Computed values

DFT-r2SCAN run on amorphous InGaZnO4, O atom (bonded to 2 In and 2 Ga; 2.79 Å from the defect) at an O vacancy holding one H (charge -1; as H on metal; the missing O was bonded to 1 In, 1 Ga and 1 Zn; nearest metals Ga at 1.8 Å, Zn at 2.1 Å, In at 2.6 Å, Zn at 2.7 Å and Zn at 3.3 Å) (remark: not checked against measurements; a learned potential made the glass; it may ionize in a larger cell; metals trap two of the electrons, and in HSE06 such forms are almost never as stable as charge +1; includes a lasting rearrangement of the glass; without the cell's charged background, about 0.2 eV higher per unit of positive charge; with the core hole its sign may differ) finished: initial-state oxygen 1s core-electron binding energy minus its mean value in the film without defects = -0.09 eV, ΔEB(O 1s, initial state) with respect to the same site in the defect-free cell = 0.01 eV